O1 Sr1 Te1 Zn1 (space group P63mc), carriers: holes; PBEsol, with HSE06's band energies; acoustic phonons' share of the holes' resistance, to the nearest 5% 5 %; holes' density-of-states mass on HSE06's bands 0.47 mₑ
epsilon-molybdic oxide; PBEsol, with HSE06's band energies; acoustic phonons' share of the holes' resistance, to the nearest 5% 5 %; momentum relaxation time of holes 10 fs; hole mobility from full matrix elements, along the best axis 17 cm²/(V s); size of the Seebeck coefficient with 10¹⁸ holes per cm³, by that model 630 μV/K; holes' density-of-states mass on HSE06's bands 5.51 mₑ; weighted hole mobility, the mobility times the density-of-states mass to the power 3/2 130 cm²/(V s)
O1 S4 Zn5 (space group I-4), carriers: holes; PBEsol, with HSE06's band energies; acoustic phonons' share of the holes' resistance, to the nearest 5% 10 %; holes' density-of-states mass on HSE06's bands 1.52 mₑ
tungsten sulfoselenide (WSeS) (space group R3m), carriers: holes; PBEsol, with HSE06's band energies; acoustic phonons' share of the holes' resistance, to the nearest 5% 60 %; holes' density-of-states mass on HSE06's bands 0.59 mₑ
Be5 Cd1 Se6 (space group P-4m2), carriers: holes; PBEsol, with HSE06's band energies; acoustic phonons' share of the holes' resistance, to the nearest 5% 5 %; holes' density-of-states mass on HSE06's bands 0.80 mₑ
cubic stannic oxide (space group Pa-3); PBEsol, with HSE06's band energies; acoustic phonons' share of the holes' resistance, to the nearest 5% 10 %; momentum relaxation time of holes 4 fs; hole mobility from full matrix elements, along the best axis 3 cm²/(V s); size of the Seebeck coefficient with 10¹⁸ holes per cm³, by that model 760 μV/K; holes' density-of-states mass on HSE06's bands 13.88 mₑ; weighted hole mobility, the mobility times the density-of-states mass to the power 3/2 130 cm²/(V s)
Ga3AlTeSe3 (space group P3m1), carriers: holes; PBEsol, with HSE06's band energies; acoustic phonons' share of the holes' resistance, to the nearest 5% 0.00 %; holes' density-of-states mass on HSE06's bands 0.59 mₑ
yttrium disulfide (YS2) (space group C2/m); PBEsol, with HSE06's band energies; acoustic phonons' share of the holes' resistance, to the nearest 5% 10 %; momentum relaxation time of holes 9 fs; hole mobility from full matrix elements, along the best axis 23 cm²/(V s); size of the Seebeck coefficient with 10¹⁸ holes per cm³, by that model 550 μV/K; holes' density-of-states mass on HSE06's bands 2.89 mₑ; weighted hole mobility, the mobility times the density-of-states mass to the power 3/2 62 cm²/(V s)
Au1 Cu2 Nb1 Te4 (space group P-42m), carriers: holes; PBEsol, with HSE06's band energies; acoustic phonons' share of the holes' resistance, to the nearest 5% 15 %; holes' density-of-states mass on HSE06's bands 0.36 mₑ
Al3 As2 Li1 Si1 (space group P3m1), carriers: holes; PBEsol, with HSE06's band energies; acoustic phonons' share of the holes' resistance, to the nearest 5% 10 %; holes' density-of-states mass on HSE06's bands 0.65 mₑ
MgCd3Te4 (space group P-43m); PBEsol, with HSE06's band energies; acoustic phonons' share of the holes' resistance, to the nearest 5% 10 %; momentum relaxation time of holes 27 fs; hole mobility from full matrix elements, along the best axis 76 cm²/(V s); size of the Seebeck coefficient with 10¹⁸ holes per cm³, by that model 470 μV/K; holes' density-of-states mass on HSE06's bands 0.95 mₑ; weighted hole mobility, the mobility times the density-of-states mass to the power 3/2 70 cm²/(V s)